compound; symmetry; system; functional; result
CoNiAl2; No. 123; -; r2SCAN; "shear modulus of elasticity 113 GPa; Young's modulus E 279 GPa"
GdHSe; P-6m2; -; r2SCAN; "shear modulus of elasticity 64 GPa; Young's modulus E 154 GPa"
CaSnTeO6; No. 149; -; HSE06; theoretical VBM–CBM gap 4.6 eV
LaNi2; P6/mmm; -; PBE; bulk modulus B0 87 GPa
EuGa2H8; No. 82; -; HSE06; magnetic moment per atom 0.6 μ_B/atom
CdAsO2Cl; No. 1; -; a learned potential, on a structure that the potential relaxed and DFT didn't; "mean atomic volume of the structure optimised with a machine-learned potential and not with DFT 17.82 Å³ per atom; formation energy from a machine-learning potential on its own relaxed structure without DFT relaxation -1.383 eV/atom; MLIP energy above competing phases (MLIP-relaxed structure, no DFT relaxation) 7 meV atom⁻¹"
Ca2VO4; No. 138; -; HSE06; "theoretical smallest direct band-gap energy Eg,dir 2.44 eV; ρ 3.84 g/cm³"
TbPdSb; P63mc; -; PBE; ΔEf -1.1 eV/atom
Mn2CoNi; No. 225; -; r2SCAN; "highest magnetic moment on any atom 3.42 Bohr magnetons; μ_0M_s 2.20 T; magnitude of the spin polarization at the Fermi level 74 %; E(lowest non-FM order) − E(FM) 165 meV per magnetic atom"
Nb2NiC; No. 194; -; r2SCAN; "ρ 7.94 g/cm³; energy relative to competing phases 202 meV atom⁻¹; cohesive energy 6.59 eV/atom; electronic density of states at the Fermi level N(EF) 0.56 per eV per atom"
Pb2WO5; No. 12; -; r2SCAN+U; magnetic moment per atom 0.0 μ_B/atom
CaMg4CdN4; No. 164; start: r²SCAN; GW (G0W0 from r2SCAN); theoretical VBM–CBM gap 2.6 eV
TlLa2Cl7; No. 12; -; HSE06; "theoretical smallest direct band-gap energy Eg,dir 4.68 eV; ρ 4.50 g/cm³"
RbCoO2; No. 122; transition: Néel; r2SCAN linear response; "paramagnetic Curie temperature θp from linear-response theory -1179 K; spin-wave bandwidth (linear response) 194 meV; magnon velocity from linear response 59.4 km/s"
CeCoCu; No. 62; -; r2SCAN; "ρ 8.50 g/cm³; cohesive energy 4.33 eV/atom; electronic density of states at the Fermi level N(EF) 0.75 per eV per atom"
LiAs5O12; No. 11; -; the Bethe-Salpeter equation (on r2SCAN's bands); "lowest singlet exciton binding energy from the Bethe–Salpeter equation 0.536 eV; exciton singlet–triplet splitting 519.4 meV"